First-principles data

Li2InBiS4 [C2/m] was studied in WC, where its calculated band gap equals 1.28 eV.